Simulation summary

Sr6AsP2At3 (space group C2/c) | hybrid DFT (HSE06) | density: 4.905 g/cm³ | average nearest-neighbor distance ⟨d_NN⟩: 3.182 Å | cell parameter a: 7.935 Å | lattice parameter b: 13.74 Å | c-axis length: 16.27 Å | interaxial angle β in the conventional cell: 99.36 deg